Within rev-vdW-DF2, a nanosheet of AsSe3Sn (bilayer, parallel stacking, Se over Se) is found to have a WF of 5.4 eV.

Within r2SCAN+D3(BJ), a nanosheet of AsNi2Se2 (bilayer, parallel stacking, Se over Se) is found to have a WF of 5.4 eV.